Simulation summary

monoclinic ZrO2 [P21/c], La on Zr's site next to Ta on Zr's site, charge -1, spin 1/2, about C1 symmetry, nucleus: Zr with 7 O at 2.02 to 2.29 Å, 3.96 Å from the atom with the most spin | HSE (remark: hardly checked against measurements for such a metal; the isotropic part is numerically unsure by about 3 MHz; the isotropic part lacks core polarization) | principal ⁹¹Zr hyperfine value (smallest in size) 3.00 MHz | principal ⁹¹Zr hyperfine value (middle in size) 4.28 MHz | principal ⁹¹Zr hyperfine value (largest in size) 6.25 MHz